DFT results

[PBEsol ΔSCF on r2SCAN+rVV10 geometries] bare (0001) β-Si3N4, surface N atom (bonded to 2 Si, and to Si of the adsorbate; 0.3 Å below the adsorbate-free surface's top heavy atom) beside reacted SiH3(NMe2) (split into C2H8NSi (on N and Si) and H (on Si)), surface concentration Γ = 0.67 nm⁻² (remark: its lab check passed, but had no case like this; the surface is metastable, as it has a lower form; other products may be lower): EB(N 1s) (adsorbate-free surface E_vac = 0, calibrated to one experimental line) = 403.58 eV, N 1s binding energy shift relative to the substrate peak = 0.76 eV
[HSE06 ΔSCF on r2SCAN+rVV10 geometries] GaN(10-10) slab with each top Ga terminated by a single NH2 and each top N by a single H, surface N atom (bonded to 2 H and Ga, and to Hf of the adsorbate; donating an H bond to N; 0.1 Å above the adsorbate-free surface's top heavy atom) beside the adsorbed product of the step N-H* + Hf(NMe2)4 → N-Hf(NMe2)3* + HNMe2, surface concentration Γ = 1.01 nm⁻² (remark: its lab check passed, but had no case like this; the product may have lower forms): EB(N 1s) (adsorbate-free surface E_vac = 0, calibrated to one experimental line) = 402.42 eV, N 1s binding energy shift relative to the substrate peak = 1.24 eV
[HSE06 ΔSCF on r2SCAN+rVV10 geometries] α-cristobalite SiO2(101) with 4.9 single silanols per nm², N atom (in C2H7NOSb; bonded to 2 C and Sb; accepting an H bond from O) of the adsorbed product of the step O-Sb(NMe2)2* + H2O → O-Sb(NMe2)(OH)* + HNMe2 (earlier: Sb(NMe2)3 binds at O-H and loses NMe2 as HNMe2), coverage 0.61 per nm² (remark: its lab check passed, but had no case like this; the product may have lower forms; less sure, as electrons probably drifted into a level that the hole pulls down): EB(N 1s) (adsorbate-free surface E_vac = 0, calibrated to one experimental line) = 404.63 eV
[r2SCAN ΔSCF on r2SCAN+rVV10 geometries] HfO2(-111) (monoclinic, hydroxylated, 2.3 terminal OH nm⁻² + 2.3 bridging OH nm⁻²), N atom (in C6H17HfN3; bonded to 2 C and Hf, and to Hf of the surface; N-C 1.48 Å, N-Hf 2.18 Å, N-surface Hf 2.39 Å) of the adsorbed product of the step O-Hf(NMe2)3* + O → O-Hf(NMe2)2(NMeCH2)* + OH (earlier: Hf(NMe2)4 binds at O-H and loses NMe2 as HNMe2), surface concentration Γ = 0.76 nm⁻² (remark: its lab check passed, but had no case like this; the product may have lower forms): EB(N 1s) (adsorbate-free surface E_vac = 0, calibrated to one experimental line) = 403.22 eV
[HSE06 ΔSCF on r2SCAN+rVV10 geometries] bare In0.5Ga0.5As(110) surface, N atom (in F2N; bonded to 2 F, and to As of the surface) of reacted NF3 (split into F2N (on As) and F (on Ga and In)), surface concentration Γ = 0.69 nm⁻² (remark: its lab check passed, but had no case like this; the alloy is an ordered stand-in; other products may be lower; less sure, as electrons probably drifted into a level that the hole pulls down): EB(N 1s) (adsorbate-free surface E_vac = 0, calibrated to one experimental line) = 406.93 eV
[PBEsol ΔSCF on r2SCAN+rVV10 geometries] (0001) face of AlN with three quarters of its outermost aluminum atoms bound to OH and the remainder to H2O, N atom (in C8H26HfN4; bonded to H, 2 C and Hf; donating an H bond to O; one of 2 alike) of reacted Hf(NMe2)4 (turned into C8H26HfN4 (with H2 from the slab, on O)), surface concentration Γ = 1.00 nm⁻² (remark: its lab check passed, but had no case like this; the slab has an unscreened polarization field; the surface is metastable, as it has a lower form; the slab's own field lowers the top's lines by roughly 0.55 eV against the substrate's; other products may be lower): EB(N 1s) (adsorbate-free surface E_vac = 0, calibrated to one experimental line) = 405.19 eV, N 1s binding energy shift relative to the substrate peak = 3.29 eV
[r2SCAN ΔSCF on r2SCAN+rVV10 geometries] bare Pt(111) surface, N atom (in C2H6N; bonded to 2 C, and to 2 Pt of the surface) of the adsorbed product of the step Hf(NMe2)4 → Hf(NMe2)3* + NMe2*, surface concentration Γ = 0.94 nm⁻² (remark: its lab check passed, but had no case like this; the program warned about the relaxation's electronic state; the product may have lower forms): binding energy of the N 1s photoemission line (zero at the Fermi level, calibrated using one measured line) = 398.56 eV
[PBEsol ΔSCF on r2SCAN+rVV10 geometries] hydrogen-passivated Si(100)-2×1 surface with a single H on every dimer atom, N atom (bonded to 2 H, and to Si of the surface) of intact adsorbed NH2, surface concentration Γ = 0.85 nm⁻² (remark: its lab check passed, but had no case like this; at best metastable, as a reacted form is lower; a bond of the surface opens): EB(N 1s) (adsorbate-free surface E_vac = 0, calibrated to one experimental line) = 403.03 eV
[RPBE ΔSCF on r2SCAN+rVV10 geometries] uncovered, distorted (100) face of TaN in its cubic phase, N atom (bonded to 2 C and Hf) of intact adsorbed Hf(NEtMe)4, surface concentration Γ = 0.65 nm⁻² (remark: its lab check passed, but had no case like this; the thin slab distorts; the surface is metastable, as it has a lower form; the slab is probably too thin, so it may be 0.4 eV off; the hole is probably overscreened in this small cell; a charge-transfer final state, so the main line may lie higher): binding energy of the N 1s photoemission line (zero at the Fermi level, calibrated using one measured line) = 399.04 eV, N 1s binding energy shift relative to the substrate peak = 0.60 eV
[r2SCAN ΔSCF on r2SCAN+rVV10 geometries] bare Ge(100) in the p(2×2) buckled-dimer reconstruction, N atom (in C6H18N3Sn; bonded to 2 C and Sn) of the adsorbed product of the step Sn(NMe2)4 → Sn(NMe2)3* + NMe2*, surface concentration Γ = 0.78 nm⁻² (remark: its lab check passed, but had no case like this; the product may have lower forms): EB(N 1s) (adsorbate-free surface E_vac = 0, calibrated to one experimental line) = 403.38 eV
[r2SCAN ΔSCF on r2SCAN+rVV10 geometries] bare monoclinic ZrO2(-111), N atom (bonded to 2 C and Zr; one of 2 alike) of intact adsorbed Zr(NEtMe)4, coverage 0.75 per nm² (remark: its lab check passed, but had no case like this): EB(N 1s) (adsorbate-free surface E_vac = 0, calibrated to one experimental line) = 402.17 eV
[r2SCAN ΔSCF on r2SCAN+rVV10 geometries] clean NiSi(010) surface (indexed in Pnma with b as the shortest axis), N atom (in C2H6N; bonded to 2 C, and to Si and Ni of the surface) of reacted Ta(NMe2)5 (split into C8H24N4Ta (on Ni and Si) and C2H6N (on Ni and Si)), surface concentration Γ = 0.44 nm⁻² (remark: its lab check passed, but had no case like this; the thin slab distorts; the surface is metastable, as it has a lower form; other products may be lower): binding energy of the N 1s photoemission line (zero at the Fermi level, calibrated using one measured line) = 398.91 eV
[LAK ΔSCF on r2SCAN geometries] metal-insulator-metal stack (amorphous SiO2, TaN(001) electrodes, O excess of 4.0 atoms/nm²), N atom (bonded to 5 Ta at 2.03 to 2.17 Å; 3.2 Å from the defect's centre; 2.7 Å into the electrode from the electrode's outer plane) at interstitial O (3.3 Å into the electrode from the electrode's outer plane) in a stack (remark: atoms' shifts narrowly missed their lab check; one small model of the interface; includes a wider rearrangement of the stack): N 1s CEBE (zero at EF, scale calibrated to one measured line) = 397.20 eV, ΔEB(N 1s) relative to the electrode-interior average without the defect = -0.79 eV
[HSE06 ΔSCF on r2SCAN+rVV10 geometries] bare (010) β-Ga2O3, N atom (in C2H6N; bonded to 2 C, and to 2 Ga of the surface) of the adsorbed product of the step Hf(NMe2)4 → Hf(NMe2)3* + NMe2*, surface concentration Γ = 0.73 nm⁻² (remark: its lab check passed, but had no case like this; the surface is metastable, as it has a lower form; the product may have lower forms): EB(N 1s) (adsorbate-free surface E_vac = 0, calibrated to one experimental line) = 404.93 eV
[HSE06 ΔSCF on r2SCAN+rVV10 geometries] clean anatase-TiO2(101) slab, N atom (bonded to 2 N, and to Ti of the surface) of intact adsorbed benzotriazole, surface concentration Γ = 0.86 nm⁻² (remark: its lab check passed, but had no case like this): EB(N 1s) (adsorbate-free surface E_vac = 0, calibrated to one experimental line) = 406.39 eV
[r2SCAN ΔSCF on r2SCAN+rVV10 geometries] bare TiN(100) surface, surface N atom (bonded to 5 Ti, and to Si of the adsorbate; level with the adsorbate-free surface's top heavy atom) beside the adsorbed product of the step SiH3* → SiH2* + H* (earlier: SiH3(NiPr2) dissociates at its bond to NiPr2), surface concentration Γ = 0.86 nm⁻² (remark: its lab check passed, but had no case like this; the product may have lower forms): binding energy of the N 1s photoemission line (zero at the Fermi level, calibrated using one measured line) = 397.51 eV, N 1s binding energy shift relative to the substrate peak = 0.30 eV, N 1s XPS shift due to initial-state effects, measured from the substrate's own peak = 0.15 eV, final-state component of the N 1s CLS (referenced to the substrate line) = 0.15 eV
[RPBE ΔSCF on r2SCAN+rVV10 geometries] bare W(110) surface, N atom (in C8H24N4Ta; bonded to 2 C and Ta) of the adsorbed product of the step Ta(NMe2)5 → Ta(NMe2)4* + NMe2*, surface concentration Γ = 0.88 nm⁻² (remark: its lab check passed, but had no case like this; the product may have lower forms; the hole is probably overscreened in this small cell; a charge-transfer final state, so the main line may lie higher): binding energy of the N 1s photoemission line (zero at the Fermi level, calibrated using one measured line) = 398.57 eV
[r2SCAN ΔSCF on r2SCAN+rVV10 geometries] bare Ir(111) surface, N atom (bonded to 2 C and Hf) of intact adsorbed HfCp(NMe2)3, surface concentration Γ = 0.98 nm⁻² (remark: its lab check passed, but had no case like this; partly dissociated, with a bond stretched by over 18%; the hole is probably overscreened in this small cell; a charge-transfer final state, so the main line may lie higher): binding energy of the N 1s photoemission line (zero at the Fermi level, calibrated using one measured line) = 397.59 eV
[r2SCAN ΔSCF on r2SCAN+rVV10 geometries] α-Al2O3(0001) after hydroxylation, with 5.1 OH/nm² in terminal and 5.1 OH/nm² in bridging positions, N atom (in NH4, which has no bond to the surface; bonded to 4 H; donating 5 H bonds to O) of reacted NH3 (turned into NH4 (with H from the slab, with no bond to the surface)), surface concentration Γ = 0.73 nm⁻² (remark: other products may be lower): EB(N 1s) (adsorbate-free surface E_vac = 0, calibrated to one experimental line) = 407.03 eV